Relaxed structures from a DFT study of the gas-phase abstraction ZrF4 + GeH3 → ZrF3 + GeH3F

They can include metastable forms and fragments. Learned potentials proposed many of the starting structures.

The reactants' complex (4 F, 1 Ge, 3 H and 1 Zr atoms, doublet), relaxed in ωB97X-D3(BJ):
9
pbc="F F F"
Zr -0.683 1.292 -0.409
F -0.381 1.455 1.47
F -1.53 2.92 -0.914
F -1.932 -0.08 -0.864
F 0.926 1.231 -1.439
Ge 0.763 -1.447 0.456
H 0.891 -2.269 -0.832
H -0.168 -2.086 1.494
H 2.114 -1.014 1.038
